First-principles data

## Sr4HfO6 in R-3c
DFT-HSE06 results
calculated E_g^dir: 5.37 eV

## SrIn2As2 in P2/m
DFT-HSE06 results
calculated E_g^dir: 0.82 eV